* amorphous HfO₂ sandwiched between TiN(001) electrodes with 5.2 additional O atoms/nm², O on N's site (in the electrode's outer plane; nearest its centre are O at 0.0 Å, Ti at 2.1 Å and Ti at 2.2 Å) in a stack: PBEsol on r2SCAN geometries (remark: atoms' shifts narrowly missed their lab check; one small model of the interface; the stack has a lower, rebuilt form) defect-induced initial-state N 1s binding-energy shift averaged over 4 atoms 2.9 Å from the defect center 0.04 eV, defect-induced initial-state ΔEB(O 1s) for one atom at a distance of 2.9 Å from the defect center 0.03 eV, defect-induced initial-state ΔEB(Hf 4f) for one atom at a distance of 2.9 Å from the defect center 0.04 eV, defect-induced initial-state N 1s binding-energy shift averaged over 2 atoms 3.0 Å from the defect center 0.01 eV